When SnBrF₃ (P4/mmm, no. 123) is calculated with rev-vdW-DF2, the atomic volume is 21.7 Å³ per atom.
We ran DFT (r2SCAN) on LaB2C4 (Pm) and found that its atomic volume is 11.4 Å³ per atom.
We ran DFT (r2SCAN) on LiPdBe₂ (Fm-3m, no. 225) and found that its atomic volume is 10.7 Å³ per atom.
When InOCl₂ (C2/m, no. 12) is calculated with rev-vdW-DF2, the atomic volume is 27.8 Å³ per atom.
When Rb₂SeBr₄ (P4/mmm, no. 123) is calculated with r2SCAN+rVV10, the atomic volume is 36.8 Å³ per atom.
When GaAlSnSb₂ (Pnma, no. 62) is calculated with HSE06+D3, the atomic volume is 29.0 Å³ per atom.
When RbZn₂Bi₂ (P4/nmm, no. 129) is calculated with r2SCAN+rVV10, the atomic volume is 28.2 Å³ per atom.
We ran DFT (r2SCAN) on Ag3Ir(CN)6 (Cm) (no spin) and found that its atomic volume is 21.2 Å³ per atom.